Sulfur-site arsenic (As_{S}) (site 3 of 4) in W2MoVS8 in Imm2 (1 of 16 replaced) was studied in r2SCAN+D3(BJ), where its average DOS within approximately ±0.4 eV of the Fermi level equals 0.414 states/eV per atom.